Computed values

PBE+D3(BJ) gives As substituting for Se (next to 3 Nb) in NbWSe4 in P-6m2 (1 in 16) an electronic density of states near the Fermi level (within about 0.4 eV) of 0.435 states/eV per atom. DFT (LDA) gives neutral Oᵢ in MnRhP₄ in P2/m (24-atom supercell) (remark: doubtful) an electronic density of states near the Fermi level (within about 0.4 eV) of 0.348 states/eV per atom. WC predicts that Sb_Pb in A15 Nb₃Pb (substitution level 1/8) has an electronic density of states near the Fermi level (within about 0.4 eV) of 1.145 states/eV per atom. PBE+SOC predicts that O_N (next to 1 Al and 3 Ga) in Ga₂AlN₂As in P3m1 (25% O-doped) has an electronic density of states near the Fermi level (within about 0.4 eV) of 0.168 states/eV per atom. DFT (LDA) predicts that Br_Te (site 2 of 2) in mitrofanovite Pt₃Te₄ in R3̄m (substitution level 1/16) has an electronic density of states near the Fermi level (within about 0.4 eV) of 0.378 states/eV per atom. DFT-PBEsol predicts that a neutral Ga vacancy in LaPd2Ga3 in P6/mmm (36-atom cell) has an electronic density of states near the Fermi level (within about 0.4 eV) of 0.454 states/eV per atom. DFT-PBEsol gives Ru_Ti in Hf₃ZrTi₂N₆ in P1̄ (substitution level 1/4) an electronic density of states near the Fermi level (within about 0.4 eV) of 0.364 states/eV per atom. GFN1-xTB (tight binding) predicts that WMo₂ReSe₈ in Pmm2 (remark: doubtful: it relaxed to a cell whose proportions differ from the given one's by over 8%) has an electronic density of states near the Fermi level (within about 0.4 eV) of 0.245 states/eV per atom. DFT (r2SCAN) gives Zn_Sn in AgCuSn in I4/mmm (25% Zn-doped) an electronic density of states near the Fermi level (within about 0.4 eV) of 0.334 states/eV per atom. DFT-PBEsol gives Sr_Ba in BaHgPb in C2/m (25% Sr-doped) an electronic density of states near the Fermi level (within about 0.4 eV) of 0.358 states/eV per atom. DFT-PBE gives N_O (site 1 of 2) in SrCa₂Cu₃O₆ in P2/m (substitution level 1/12) an electronic density of states near the Fermi level (within about 0.4 eV) of 0.325 states/eV per atom. DFT-PBEsol predicts that Rh2Ni3Al10 in P4/mmm has an electronic density of states near the Fermi level (within about 0.4 eV) of 0.429 states/eV per atom. DFT-PBEsol gives La_Sr in SrIr₂ in I4₁/amd (-1% equibiaxial strain parallel to (001), La doping level 25%) an electronic density of states near the Fermi level (within about 0.4 eV) of 0.843 states/eV per atom. DFT (r2SCAN) gives PtAu in R-3m an electronic density of states near the Fermi level (within about 0.4 eV) of 0.588 states/eV per atom. DFT-PBE gives Ti_Ta in Ta₃Sn in Pm3̄n (substitution level 1/24) (remark: doubtful) an electronic density of states near the Fermi level (within about 0.4 eV) of 0.961 states/eV per atom. DFT-PBE gives O_Cl (next to 2 Cr) in Tl₂CrMnCl₆ in P4/mmm (16.7% O-doped) an electronic density of states near the Fermi level (within about 0.4 eV) of 0.251 states/eV per atom, a net μ_spin per cell of 8 μB and a largest single-site spin moment (m_max) of 4.198 μB. DFT-PBEsol predicts that O_N (site 2 of 2) in Ti₄CN₃ in Pmmm (16.7% O-doped) has an electronic density of states near the Fermi level (within about 0.4 eV) of 0.372 states/eV per atom. DFT-PBEsol gives WCoSi in Pnma an electronic density of states near the Fermi level (within about 0.4 eV) of 0.692 states/eV per atom. DFT-PBE predicts that Au_Pd in Pt₃PdSi₂ in C222 (substitution level 1/4) has an electronic density of states near the Fermi level (within about 0.4 eV) of 0.307 states/eV per atom. DFT (r2SCAN) gives NbMo₃S₈ in Pmm2 an electronic density of states near the Fermi level (within about 0.4 eV) of 0.227 states/eV per atom. DFT (LDA) predicts that Zn_Cu in SrCu₂As₂ in I4/mmm (substitution level 1/10) has an electronic density of states near the Fermi level (within about 0.4 eV) of 0.381 states/eV per atom. DFT-PBEsol gives rock-salt InN an electronic density of states near the Fermi level (within about 0.4 eV) of 0.028 states/eV per atom. DFT (r2SCAN) predicts that VW in Cmmm (remark: doubtful) has an electronic density of states near the Fermi level (within about 0.4 eV) of 0.856 states/eV per atom. DFT-PBEsol gives Hg_Ga (site 1 of 4) in AlInGa₂N₂As₂ in Pmm2 (25% Hg-doped) an electronic density of states near the Fermi level (within about 0.4 eV) of 0.202 states/eV per atom.